Crystal & Symmetry & Case & Method & Remark & Result \\
\hline
InGaSTe & Pm & Bi substituting for Te (4-fold site), 1 in 8 & DFT-PBEsol & doubtful: the moment doesn't fit the electron count, so bands are partly filled on this k-mesh & net magnetic moment of the simulation cell (spin only) 0.545 Bohr magnetons; largest local spin magnetic moment μ$_{spin}$ 0.055 Bohr magnetons \\
LaYAg2 & Fm-3m & (110) surface, 13.0 Å film & DFT-PBEsol & - & mean density of states in a window of roughly ±0.2 eV centred on E$_{F}$ 1.010 states/eV per atom \\